First-principles data

Calculations on a C atom (in C7H11HfN; bonded to H, 2 C and Hf; one of 5 alike) of the adsorbed product of the step O-Hf(C5H5)(NMe2)2* + H → O-Hf(C5H5)(NMe2)* + HNMe2 (earlier: HfCp(NMe2)3 binds at O-H and loses NMe2 as HNMe2) on α-cristobalite SiO2(101) with 4.9 single silanols per nm² (coverage 0.61 per nm²) with PBEsol ΔSCF on r²SCAN+rVV10 geometries (remark: its lab check passed, but had no case like this; the product may have lower forms) yield a C 1s core-electron binding energy (CEBE) from the adsorbate-free substrate's vacuum level on a scale anchored to one measured line of 289.69 eV.